We ran r²SCAN on dilute-limit Y incorporation in D019 Mn3Ge (remark: it replaces Mn) and found that its solution enthalpy at the solid solubility limit is 2.84 eV and its volume change is 29.7 Å³ per solute atom.
We ran r²SCAN on the complex formed by Sb at the Sn position and Ta at the Sn position in cassiterite (tin dioxide) and found that its ΔE relative to the closest pair (lowest found, q = +2, d = 4.76 Å) is -0.08 eV.
We ran HSE06 on the (11-1) surface of Ag2InGaTe2Se2 [C2] (ending in Te over Ga, from the bulk band edges) and found that its conduction band minimum below the vacuum level is 4.6 eV.
We ran r²SCAN on a neutral vacancy on the Pd sublattice in Y2Pd2In [P4/mbm, tetragonal] (at the Pd-rich extreme) and found that its defect formation energy is 1.6 eV.
When the (103) surface plane of tricalcium aluminate [I4/mmm, tetragonal] (O termination above Ca and, on the other side, 2 O termination above Al and Ca) is calculated with r²SCAN, the γ_avg is 1.31 J m-2, the filled surface-state level above Ev is 0.37 eV, the depth of empty surface states below the conduction band minimum is 0.78 eV and the mean surface stress (fxx + fyy)/2 (tension positive) is 1.8 N/m.
We ran r²SCAN on the (110) surface plane of ordered Hf0.8Ti0.2C [I4/m, tetragonal] (HfC termination above TiC) and found that its work function is 3.7 eV.
We ran r2SCAN with HSE06 band edges on an Ag-on-Cu antisite in AgCu2PS4 [Pmn2_1, orthorhombic] (growth conditions giving the lowest defect formation energy) (remark: further charges may be stable) and found that its energy of formation for net charge 0 with the electron chemical potential at the VBM is 0.16 eV.
When Ca at the Cs position in anti-CdCl2-type cesium oxide (growth conditions giving the lowest defect formation energy) is calculated with r2SCAN+rVV10 with HSE06 band edges, the energy of formation for net charge +1 with the electron chemical potential at the VBM is -0.65 eV, the energy of formation for net charge 0 with the electron chemical potential at the VBM is 1.04 eV and the energy of formation for net charge -1 with the electron chemical potential at the VBM is 3.97 eV.
We ran r2SCAN+rVV10 on the (001) surface plane of cesium tetrachloroaurate [C2/c, monoclinic] (a half-occupied layer of Cs termination above Cl, from the bulk band edges) and found that its valence band maximum below the vacuum level is 6.4 eV.
We ran HSE06 on a S-on-Bi antisite in β-potassium bismuth sulfide and found that its transition level (+1/-1) above Ev is 1.23 eV and its transition level (+1/-1) below Ec is 0.91 eV.
We ran r2SCAN with HSE06 band edges on a H interstitial defect in ordered In0.5Al0.5N [I-42d, tetragonal] (growth conditions giving the lowest defect formation energy) and found that its energy of formation for net charge +1 with the electron chemical potential at the VBM is -0.51 eV, its energy of formation for net charge 0 with the electron chemical potential at the VBM is 2.00 eV and its energy of formation for net charge -1 with the electron chemical potential at the VBM is 5.22 eV.
When a H interstitial defect in CoGeTe [Pbca, orthorhombic] (growth conditions giving the lowest defect formation energy) is calculated with r2SCAN with HSE06 band edges, the energy of formation for net charge +1 with the electron chemical potential at the VBM is 1.02 eV and the energy of formation for net charge 0 with the electron chemical potential at the VBM is 1.80 eV.
When the (110) surface plane of L12 MnPt3 (a half-occupied layer of MnPt termination above 2 Pt) is calculated with r²SCAN, the out-of-plane displacement of outer manganese atoms (positive away from the slab centre) is -0.12 angstrom and the out-of-plane displacement of outer platinum atoms (positive away from the slab centre) is -0.19 angstrom.
We ran r2SCAN+rVV10 on a statistically disordered mixed crystal of Ti0.897Zr0.103S2 [P-3m1, trigonal] and found that its ΔE_mix is 7.5 meV atom⁻¹, its regular-solution coefficient of the mixing energy is 0.244 eV per shared site, its density is 3.28 g/cm³ and its excess volume over the linear Vegard interpolation between end members is 0.1 %.
When O at the N position in LaMg2NbN4 [Pmn2_1, orthorhombic] (4b position, fractional coordinates 0.22, 0.66, 0.61) is calculated with r2SCAN with HSE06 band edges (remark: further charges may be stable), the donor level (+1/0) above Ev is 2.97 eV and the donor level (+1/0) below Ec is 0.54 eV.
When a neutral Sr vacancy in BaSr2GaO4F [I4/mcm] (Sr-rich) is calculated with r²SCAN, the defect formation energy is 8.6 eV.
When the (010) surface plane of LaRhSn2 [Cmcm, orthorhombic] (Sn termination above La) is calculated with r²SCAN, the surface energy per unit area is 1.1 J m-2.
When a Sb-on-Ca antisite in weberite-type calcium pyroantimonate (Wyckoff position 4a (0, 0, 0)) is calculated with r2SCAN with HSE06 band edges (remark: further charges may be stable), the zero-phonon transition energy for electron capture by the q = +3 defect is 2.06 eV, the lattice reorganization energy λ (e⁻ capture, initial q = +3) is 1.08 eV, the avg. phonon energy (e⁻ capture at q = +3) is 52 meV, the lower bound on the Huang–Rhys factor S for electron capture in charge state +3 is 20.8, the classical electron capture barrier for charge state +3 is 0.23 eV and the emission peak energy for radiative electron capture in charge state +3 is 0.99 eV.
We ran r2SCAN with HSE06 band edges on Sn on Si's site in alpha-quartz SiO2 [P3221] and found that its no-phonon line energy for hole trapping by the defect in charge state -1 is 6.09 eV, its lattice relaxation energy for hole capture by the -1 charge state is 1.88 eV, its average phonon energy for hole capture in charge state -1 is 66 meV, its Huang–Rhys factor (lower bound) for hole capture in the -1 charge state is 28.3, its ΔEb (classical, nonradiative hole capture, q = -1) is 2.36 eV and its peak photon energy emitted if hole capture by the -1 charge state is radiative is 4.22 eV.
We ran r2SCAN with HSE06 band edges on N at the Se position in chalcopyrite copper gallium diselenide (growth conditions giving the lowest defect formation energy) and found that its energy of formation for net charge 0 with the electron chemical potential at the VBM is 2.52 eV and its energy of formation for net charge -1 with the electron chemical potential at the VBM is 2.57 eV.
We ran r2SCAN+U on the (100) surface plane of trirutile cobalt tantalate (3 O termination above CoTa2) and found that its computed forbidden gap width at the crystal surface is 2.80 eV.
We ran r2SCAN with HSE06 band edges on a vacancy on the Ta sublattice in ordered LiTa0.125Nb0.875O3 [R3, rhombohedral] (growth conditions giving the lowest defect formation energy) (remark: further charges may be stable) and found that its energy of formation for net charge -3 with the electron chemical potential at the VBM is 14.47 eV, its energy of formation for net charge -4 with the electron chemical potential at the VBM is 16.38 eV and its energy of formation for net charge -5 with the electron chemical potential at the VBM is 18.36 eV.
When the (0001) surface plane of CeNiAs [P-6m2, hexagonal] (Ce termination above NiAs) is calculated with r²SCAN, the work function is 3.3 eV.
We ran r²SCAN on the (110) surface plane of SbP2O6 [Cmcm, orthorhombic] (SbO termination above O) and found that its work function is 4.0 eV.
We ran r2SCAN+rVV10 with HSE06 band edges on Te on P's site in zinc-blende InP [F-43m] (in the growth that favours it most) (remark: further charges may be stable) and found that its E_form (EF at midgap) is 0.14 eV.
We ran r²SCAN on the (010) surface plane of Sr4AlTaO8 [Cmmm, orthorhombic] (Sr2O2 termination above AlTaO4, from the bulk band edges) and found that its conduction band minimum below the vacuum level is -0.1 eV.
We ran r²SCAN on the (0001) surface plane of Hf4C3N [R-3m, rhombohedral] (a half-occupied layer of N termination above Hf) and found that its surface energy per unit area is 3.0 J m-2.
When F at the Se position in Cu2CdSnTeSe3 [Cm, monoclinic] (Wyckoff site 2a, (x, y, z) = (0.88, 0, 0.77), atomic chemical potentials minimizing the defect formation energy) is calculated with r2SCAN+rVV10 with HSE06 band edges, the E_form (EF at midgap) is 1.30 eV.
When the (311) surface plane of ZrAuIn [F-43m, cubic] (Au termination above Zr, from the bulk band edges) is calculated with r²SCAN, the valence band maximum below the vacuum level is 4.0 eV.
When Sr2PdSi [R3m, rhombohedral] is calculated with r2SCAN+rVV10, the computed single-layer band gap is 0.00 eV.
We ran r2SCAN+rVV10 with HSE06 band edges on vanadium at the Cu position in CuCdAlTe3 [Cm, monoclinic] and found that its donor level (+1/0) above Ev is 1.16 eV and its donor level (+1/0) below Ec is 0.35 eV.
We ran r2SCAN with HSE06 band edges on N at the Se position in Y2Hf2O5Se2 [I4/mmm, tetragonal] (remark: further charges may be stable) and found that its zero-phonon transition energy for electron capture by the q = 0 defect is 2.36 eV, its lattice reorganization energy λ (e⁻ capture, initial q = 0) is 0.79 eV, its avg. phonon energy (e⁻ capture at q = 0) is 44 meV, its lower bound on the Huang–Rhys factor S for electron capture in charge state 0 is 18.1, its classical electron capture barrier for charge state 0 is 0.77 eV and its emission peak energy for radiative electron capture in charge state 0 is 1.57 eV.